Simulation summary

Task: estimate the r2SCAN+D4 result for rhombohedral sodium indate (R-3m).
Answer: volume 12 Å³ per atom

Q: What does LDA give for IrAsTe (Pmn21)?
A: The volume is 20 Å³ per atom.